* orthorhombic barium peroxide (Pnma, No. 62), under an applied pressure of 1.5 GPa: r2SCAN (remark: doubtful) mean electron mass 1.83 m_e
* monoclinic MgZnSi2N4 (P21, No. 4), uniaxial strain ∥ [100]: -0.8%: PBE+D3 mean electron mass 0.36 m_e
* alpha-silver antimony sulfide (C2/c, No. 15), uniaxial strain ∥ [001]: +0.75%: PBE mean electron mass 0.61 m_e
* trigonal In4Ga4S3Se5 (P3m1, No. 156), strained +2.25% in shear between [1-100] and [0001]: r²SCAN+D3(BJ) mean electron mass 0.16 m_e
* CdSnGe2O7 (C2), -0.8% biaxial strain in the (001) plane: r²SCAN+rVV10 mean electron mass 0.27 m_e
* LiNbO3-type lithium tantalate, (0001) biaxial strain, ε = +1.2%: PBE (remark: doubtful) mean electron mass 1.00 m_e
* tetragonal LaSiGeTaO8 (I-4m2, No. 119): LDA (remark: doubtful) mean electron mass 1.88 m_e
* orthorhombic calcium carbonate (Pnma, No. 62), (001) biaxial strain, ε = +1.6%: LDA mean electron mass 1.35 m_e